DFT-PBEsol gives Pb<sub>7</sub>SeTe<sub>6</sub> [C2/m, No. 12] (biaxial ε<sub>∥</sub> = -0.8%, (001) plane) a strain energy per atom of 1.049 meV per atom and a mean in-plane stress σ<sub>∥</sub> (positive = tensile) of -0.638 GPa.